A neutral Ge-on-Hf antisite in Na2GeHfSe4 in P2/m (32-atom cell) was studied in M08-HX (remark: doubtful), where its calculated maximum bandgap in the neighbourhood of the Fermi energy equals 1.781 eV and its calculated electronic gap between occupied and empty levels equals 1.781 eV.
Al$_7$Rh$_8$Sb in Fd$\bar{3}$m (well-separated dopants) was studied in HSEsol (remark: doubtful: it includes the strain energy of another functional's geometry), where its pair interaction energy (negative = attractive) equals -0.122 eV.
A neutral Fe monovacancy (VFe) (next to 2 Co, 2 Fe, 6 Ni and 2 Pt) in Ni$_3$PtCoFe$_3$ in Fmmm (32-atom cell, chemical potentials of the pure elements) was studied in DFT-PBEsol, where its formation energy equals 1.88 eV.
An As atom occupying a Se lattice site (AsSe) (site 2 of 3) in ordered InSe$_{0.5}$S$_{0.5}$ in P3m1 (1-in-9 replacement) was studied in B1WC (remark: doubtful), where its calculated maximum bandgap in the neighbourhood of the Fermi energy equals 0.371 eV and its calculated electronic gap between occupied and empty levels equals 0.371 eV.
Ge2Mg2SeS2Te in Cm was studied in PET-MAD-S 1.6 (machine-learned potential), where its volume per atom equals 22.2 Å³/atom.
Within r2SCAN+SOC, the (11$\bar{2}$0) surface plane of In$_2$Mg$_2$Sr$_2$Ba in R$\bar{3}$m (10.4 Å thick film) (remark: doubtful: it includes the strain energy of another functional's geometry) is found to have a specific surface energy of 0.65 J m-2.
Within SOGGA11, a Co atom occupying a Cr lattice site (CoCr) in Fe$_5$Cr$_4$ in I4/mmm (1-in-12 replacement) is found to have a N(E) within ~0.4 eV of E$_F$ of 1.118 states/eV per atom, a spin polarisation of the electronic states near the Fermi level of 8.58 %, a net magnetic moment of the simulation cell (spin only) of 31.67 μB and a maximum atom-resolved spin moment of 2.184 μB.
Within DFT-r2SCAN, rock-salt titanium carbide is found to have a cell parameter a of 4.333 Å, a crystal density of 4.889 g cm⁻³, an avg. NN distance r$_{NN}$ of 2.167 Å and an average distance d$_{avg}$ from C to the 6 nearest atoms of 2.167 Å. As measured, it has a = 4.324 Å (powder, X-ray diffraction) and a density of 4.93 g/cm³ (fcc).
Ag substituting for Ga in wurtzite GaAs in P63mc (1 in 18) was studied in DFT-r2SCAN (remark: doubtful), where its substitutional energy equals 2.25 eV.
Within OFR2, the (010) surface plane of VNbO$_5$ in P2$_1$/m (9.2 Å thick film) is found to have an EA of 4.84 eV.
Within PET-MAD-S 1.6 (machine-learned potential), Zn$_2$ZrSc in Fm$\bar{3}$m (remark: without LO-TO splitting) is found to have an ω$_{max}$(Γ) of 211 cm^-1.
Within DFT-r2SCAN, the (001) surface of Ti3MoRh in Cmcm (8.8 Å film) is found to have an E$_{vac}$ − E$_F$ of 4.47 eV.
A sheet of Ge6SnTe8 in R-3 (1 layer) was studied in DFT-HSE06, where its calculated lowest direct bandgap equals 0.739 eV.
TiSn3SSe7 in Pm was studied in rVV10, where its N(E) within ~0.4 eV of E$_F$ equals 0.357 states/eV per atom.
Within r2SCAN+D3(BJ), ordered HfS$_{1.4}$Se$_{0.6}$ in Cm is found to have a formation energy per atom of -1.79 eV per atom.
A Ni atom occupying an Au lattice site (NiAu) in Ag$_7$Au$_2$ in P$\bar{3}$1m (16.7% Ni substitution) was studied in DFT-r2SCAN (remark: doubtful), where its N(E) within ~0.4 eV of E$_F$ equals 0.282 states/eV per atom.